Calculated properties

- Al$_5$S$_8$ (No. 216): r²SCAN total magnetic moment per atom 0.08 μ_B/atom